DFT results

the Ag2GaAlS4(101) surface in I-4 (S termination above Ga, from the bulk band edges) was studied in r2SCAN, where its electron affinity equals 4.27 eV. Within r2SCAN, the (10-11) surface of Sr14Al8Ge3 in R-3 (ending in half a plane of Sr over Al, from the bulk band edges) is found to have an electron affinity of 2.80 eV.